amorphous Ag13P9Te73Se5; r²SCAN+rVV10 (remark: a learned potential made the glass; this method failed its lab check; its conductivities tend to be low); 600 K thermal conductivity by the Allen-Feldman (AF) method 0.160 W/(m K)
amorphous tin-germanium-selenium (14 at.% Sn, 17 at.% Ge and 69 at.% Se); r²SCAN+rVV10 (remark: a learned potential made the glass; this method failed its lab check; its conductivities tend to be low); 100 K thermal conductivity by the Allen-Feldman (AF) method 0.125 W/(m K); 150 K thermal conductivity by the Allen-Feldman (AF) method 0.132 W/(m K); 200 K thermal conductivity by the Allen-Feldman (AF) method 0.136 W/(m K); 250 K thermal conductivity by the Allen-Feldman (AF) method 0.137 W/(m K); 400 K thermal conductivity by the Allen-Feldman (AF) method 0.139 W/(m K); 500 K thermal conductivity by the Allen-Feldman (AF) method 0.139 W/(m K)
amorphous Si28.8Y11.2O31.2N28.8; r²SCAN+rVV10 (remark: a learned potential made the glass; this method failed its lab check; its conductivities tend to be low); 600 K thermal conductivity by the Allen-Feldman (AF) method 1.08 W/(m K)
amorphous C53Si47 at 2.406 g/cm³; r²SCAN+rVV10 (remark: a learned potential made the glass; the glass is under strong stress; this method failed its lab check; its conductivities tend to be low); 600 K thermal conductivity by the Allen-Feldman (AF) method 1.31 W/(m K)
amorphous Si26.7La14.4O26.5N32.4; r²SCAN+rVV10 (remark: a learned potential made the glass; this method failed its lab check; its conductivities tend to be low); 100 K thermal conductivity by the Allen-Feldman (AF) method 0.339 W/(m K); 150 K thermal conductivity by the Allen-Feldman (AF) method 0.478 W/(m K); 200 K thermal conductivity by the Allen-Feldman (AF) method 0.581 W/(m K); 250 K thermal conductivity by the Allen-Feldman (AF) method 0.658 W/(m K); 400 K thermal conductivity by the Allen-Feldman (AF) method 0.792 W/(m K); 500 K thermal conductivity by the Allen-Feldman (AF) method 0.839 W/(m K)
an amorphous solid of 31.2% In2O3, 31.2% Ga2O3, 37.5% ZnO by moles; r²SCAN+rVV10 (remark: a learned potential made the glass; this method failed its lab check; its conductivities tend to be low); 100 K thermal conductivity by the Allen-Feldman (AF) method 0.447 W/(m K); 150 K thermal conductivity by the Allen-Feldman (AF) method 0.581 W/(m K); 200 K thermal conductivity by the Allen-Feldman (AF) method 0.671 W/(m K); 250 K thermal conductivity by the Allen-Feldman (AF) method 0.732 W/(m K); 400 K thermal conductivity by the Allen-Feldman (AF) method 0.827 W/(m K); 500 K thermal conductivity by the Allen-Feldman (AF) method 0.855 W/(m K)
amorphous gallium-germanium-selenium (10 at.% Ga, 15 at.% Ge and 75 at.% Se); r²SCAN+rVV10 (remark: a learned potential made the glass; this method failed its lab check; its conductivities tend to be low); 600 K thermal conductivity by the Allen-Feldman (AF) method 0.140 W/(m K)
amorphous La28.1Ti9.9O62; r²SCAN+rVV10 (remark: a learned potential made the glass; this method failed its lab check; its conductivities tend to be low); 100 K thermal conductivity by the Allen-Feldman (AF) method 0.416 W/(m K); 150 K thermal conductivity by the Allen-Feldman (AF) method 0.555 W/(m K); 200 K thermal conductivity by the Allen-Feldman (AF) method 0.650 W/(m K); 250 K thermal conductivity by the Allen-Feldman (AF) method 0.714 W/(m K); 400 K thermal conductivity by the Allen-Feldman (AF) method 0.810 W/(m K); 500 K thermal conductivity by the Allen-Feldman (AF) method 0.838 W/(m K)
amorphous SiN0.852 (mass density 2.725 g cm⁻³); r²SCAN+rVV10 (remark: a learned potential made the glass; this method failed its lab check; its conductivities tend to be low); 100 K thermal conductivity by the Allen-Feldman (AF) method 0.458 W/(m K); 150 K thermal conductivity by the Allen-Feldman (AF) method 0.706 W/(m K); 200 K thermal conductivity by the Allen-Feldman (AF) method 0.880 W/(m K); 250 K thermal conductivity by the Allen-Feldman (AF) method 1.00 W/(m K); 400 K thermal conductivity by the Allen-Feldman (AF) method 1.20 W/(m K); 500 K thermal conductivity by the Allen-Feldman (AF) method 1.26 W/(m K)
amorphous Hf35Lu34Zr31 oxide; r²SCAN+rVV10 (remark: a learned potential made the glass; this method failed its lab check; its conductivities tend to be low); 100 K thermal conductivity by the Allen-Feldman (AF) method 0.400 W/(m K); 150 K thermal conductivity by the Allen-Feldman (AF) method 0.555 W/(m K); 200 K thermal conductivity by the Allen-Feldman (AF) method 0.671 W/(m K); 250 K thermal conductivity by the Allen-Feldman (AF) method 0.754 W/(m K); 400 K thermal conductivity by the Allen-Feldman (AF) method 0.883 W/(m K); 500 K thermal conductivity by the Allen-Feldman (AF) method 0.922 W/(m K)
amorphous SiB:H (46 at.% Si, 33 at.% B and 21 at.% H, mass density 2.183 g cm⁻³); r²SCAN+rVV10 (remark: a learned potential made the glass; this method failed its lab check; its conductivities tend to be low); 600 K thermal conductivity by the Allen-Feldman (AF) method 0.644 W/(m K)
amorphous Si17.2Al9.4Zr9.4Sr4.9O33.1N26; r²SCAN+rVV10 (remark: a learned potential made the glass; this method failed its lab check; its conductivities tend to be low); 100 K thermal conductivity by the Allen-Feldman (AF) method 0.394 W/(m K); 150 K thermal conductivity by the Allen-Feldman (AF) method 0.565 W/(m K); 200 K thermal conductivity by the Allen-Feldman (AF) method 0.691 W/(m K); 250 K thermal conductivity by the Allen-Feldman (AF) method 0.784 W/(m K); 400 K thermal conductivity by the Allen-Feldman (AF) method 0.946 W/(m K); 500 K thermal conductivity by the Allen-Feldman (AF) method 1.00 W/(m K)
amorphous Hf24.4Al6.5Zr3.4O65.6; r²SCAN+rVV10 (remark: a learned potential made the glass; this method failed its lab check; its conductivities tend to be low); 600 K thermal conductivity by the Allen-Feldman (AF) method 1.01 W/(m K)
amorphous SiCN:H (64 at.% Si, 20 at.% C, 8 at.% N and 8 at.% H, mass density 2.433 g cm⁻³); r²SCAN+rVV10 (remark: a learned potential made the glass; this method failed its lab check; its conductivities tend to be low); 600 K thermal conductivity by the Allen-Feldman (AF) method 0.877 W/(m K)
amorphous Al25.5Mg8.5Zr6.5O59.6; r²SCAN+rVV10 (remark: a learned potential made the glass; this method failed its lab check; its conductivities tend to be low); 100 K thermal conductivity by the Allen-Feldman (AF) method 0.524 W/(m K); 150 K thermal conductivity by the Allen-Feldman (AF) method 0.819 W/(m K); 200 K thermal conductivity by the Allen-Feldman (AF) method 1.05 W/(m K); 250 K thermal conductivity by the Allen-Feldman (AF) method 1.21 W/(m K); 400 K thermal conductivity by the Allen-Feldman (AF) method 1.48 W/(m K); 500 K thermal conductivity by the Allen-Feldman (AF) method 1.57 W/(m K)
amorphous germanium-arsenic-tellurium (31 at.% Ge, 32 at.% As and 37 at.% Te); r²SCAN+rVV10 (remark: a learned potential made the glass; this method failed its lab check; its conductivities tend to be low); 600 K thermal conductivity by the Allen-Feldman (AF) method 0.148 W/(m K)
amorphous Bi19Ta15O66; r²SCAN+rVV10 (remark: a learned potential made the glass; this method failed its lab check; its conductivities tend to be low); 100 K thermal conductivity by the Allen-Feldman (AF) method 0.308 W/(m K); 150 K thermal conductivity by the Allen-Feldman (AF) method 0.412 W/(m K); 200 K thermal conductivity by the Allen-Feldman (AF) method 0.489 W/(m K); 250 K thermal conductivity by the Allen-Feldman (AF) method 0.545 W/(m K); 400 K thermal conductivity by the Allen-Feldman (AF) method 0.635 W/(m K); 500 K thermal conductivity by the Allen-Feldman (AF) method 0.663 W/(m K)
amorphous Si92Ca8 oxynitride with 28% N; r²SCAN+rVV10 (remark: a learned potential made the glass; this method failed its lab check; its conductivities tend to be low); 600 K thermal conductivity by the Allen-Feldman (AF) method 1.17 W/(m K)
amorphous Ga28Sb27Te39Se6; r²SCAN+rVV10 (remark: a learned potential made the glass; this method failed its lab check; its conductivities tend to be low); 600 K thermal conductivity by the Allen-Feldman (AF) method 0.151 W/(m K)
amorphous In38.4Zn2O59.6; r²SCAN+rVV10 (remark: a learned potential made the glass; this method failed its lab check; its conductivities tend to be low); 100 K thermal conductivity by the Allen-Feldman (AF) method 0.456 W/(m K); 150 K thermal conductivity by the Allen-Feldman (AF) method 0.595 W/(m K); 200 K thermal conductivity by the Allen-Feldman (AF) method 0.691 W/(m K); 250 K thermal conductivity by the Allen-Feldman (AF) method 0.755 W/(m K); 400 K thermal conductivity by the Allen-Feldman (AF) method 0.850 W/(m K); 500 K thermal conductivity by the Allen-Feldman (AF) method 0.877 W/(m K)
amorphous Hf21.4Zr9.2Y3.4O66.1; r²SCAN+rVV10 (remark: a learned potential made the glass; this method failed its lab check; its conductivities tend to be low); 100 K thermal conductivity by the Allen-Feldman (AF) method 0.440 W/(m K); 150 K thermal conductivity by the Allen-Feldman (AF) method 0.611 W/(m K); 200 K thermal conductivity by the Allen-Feldman (AF) method 0.738 W/(m K); 250 K thermal conductivity by the Allen-Feldman (AF) method 0.828 W/(m K); 400 K thermal conductivity by the Allen-Feldman (AF) method 0.971 W/(m K); 500 K thermal conductivity by the Allen-Feldman (AF) method 1.01 W/(m K)
amorphous Zn23.5Si12.3Ge5.3O58.8; r²SCAN+rVV10 (remark: a learned potential made the glass; this method failed its lab check; its conductivities tend to be low); 100 K thermal conductivity by the Allen-Feldman (AF) method 0.401 W/(m K); 150 K thermal conductivity by the Allen-Feldman (AF) method 0.508 W/(m K); 200 K thermal conductivity by the Allen-Feldman (AF) method 0.574 W/(m K); 250 K thermal conductivity by the Allen-Feldman (AF) method 0.619 W/(m K); 400 K thermal conductivity by the Allen-Feldman (AF) method 0.694 W/(m K); 500 K thermal conductivity by the Allen-Feldman (AF) method 0.719 W/(m K)
amorphous Hf17Ti13Zr3.3O66.7; r²SCAN+rVV10 (remark: a learned potential made the glass; this method failed its lab check; its conductivities tend to be low); 100 K thermal conductivity by the Allen-Feldman (AF) method 0.401 W/(m K); 150 K thermal conductivity by the Allen-Feldman (AF) method 0.576 W/(m K); 200 K thermal conductivity by the Allen-Feldman (AF) method 0.711 W/(m K); 250 K thermal conductivity by the Allen-Feldman (AF) method 0.811 W/(m K); 400 K thermal conductivity by the Allen-Feldman (AF) method 0.978 W/(m K); 500 K thermal conductivity by the Allen-Feldman (AF) method 1.03 W/(m K)
amorphous Ge33Te39Se28; r²SCAN+rVV10 (remark: a learned potential made the glass; this method failed its lab check; its conductivities tend to be low); 100 K thermal conductivity by the Allen-Feldman (AF) method 0.128 W/(m K); 150 K thermal conductivity by the Allen-Feldman (AF) method 0.134 W/(m K); 200 K thermal conductivity by the Allen-Feldman (AF) method 0.136 W/(m K); 250 K thermal conductivity by the Allen-Feldman (AF) method 0.137 W/(m K); 400 K thermal conductivity by the Allen-Feldman (AF) method 0.139 W/(m K); 500 K thermal conductivity by the Allen-Feldman (AF) method 0.139 W/(m K)